First-principles data

Within r2SCAN+rVV10, BiClPo in P3m1, No. 156 is found to have a first-neighbor distance r(Bi–Cl) of 3.02 Å and a first-neighbor distance r(Bi–Po) of 3.08 Å. F3OSb (001) in P-1, No. 2 (F-terminated, with F beneath) was studied in r2SCAN+rVV10, where its displacement of surface fluorine atoms away from the middle of the slab equals -0.17 Å. Within r2SCAN with HSE06 band edges, a Mg vacancy (V_Mg) in Mg2N3Ta in C2/m, No. 12 (2d site at (0, 0.5, 0.5)) is found to have a zero-phonon transition energy for electron capture by the q = +4 defect of 1.21 eV, a relaxation energy for electron capture in charge state +4 of 0.85 eV, a ⟨ħω⟩ (e⁻ capture, initial q = +4) of 90 meV, a S (Huang–Rhys, lower bound) for e⁻ capture at q = +4 of 9.4 and a classical electron capture barrier ΔEb (initial charge +4) of 0.04 eV. Within RPA+ on r2SCAN's orbitals, Hf hopping between interstitial positions in zincblende SZn (4+ charge state) (remark: In r2SCAN a form with the displaced host atom further from the guest, or the host further rearranged, lies up to 0.3 eV below the lowest compact form; this method missed its lab check) is found to have an energy barrier for migration in three dimensions of 0.82 eV.